First-principles data

formula, symmetry, system, method, ionization potential [eV]
GeAs2Te4, #166, (0001) face, r2SCAN+D4, 4.85
InSi3C3N, #6, (010) face, r2SCAN, 4.65
jimboite (manganese orthoborate), -, (011) face, r2SCAN+U, 5.20
Sr3AlP3, #64, (001) face, r2SCAN+rVV10, 3.53